Simulation summary

| Compound | Space group | Case | Functional | Theoretical Eg [eV] |
|---|---|---|---|---|
| O6PbRb2SSe | R-3m | - | DFT-HSE06 | 4.5 |
| In8SSe6Te | R3m | biaxially strained by -2% in the (0001) plane | HSE06@PBE | 1.3 |
| Al4N5Y | R-3m | (10-10)-plane biaxial strain: +2%, cell clamped out of plane | rev-vdW-DF2 | 0.4 |
| Ge2I3S2Sb | Cmcm | at 2 gigapascals | HSE06@PBE | 1.3 |
| YAl2N3 | P3m1 | - | DFT-PBE | 2.1 |
| Mo2ReS8Ta | Pmm2 | biaxially strained by -1.5% in the (010) plane | r²SCAN+D3(BJ) | 0.0 |
| AsMo2P | P-6m2 | - | DFT-r2SCAN | 0.0 |
| AgInNi2 | P-6m2 | biaxially strained by +1.5% in the (0001) plane | DFT (LDA) | 0.0 |